Simulation summary

* CaMg3O4 (Pm-3m): r2SCAN meta-GGA energy of mixing ΔE_mix (reference states: CaO and MgO, both in space group Fm-3m) 166.2 meV per atom
* Ca3MgO4 (Pm-3m): DFT-LDA (remark: doubtful: it includes the strain energy of another functional's geometry) energy of mixing ΔE_mix (reference states: CaO and MgO, both in space group Fm-3m) 95.83 meV per atom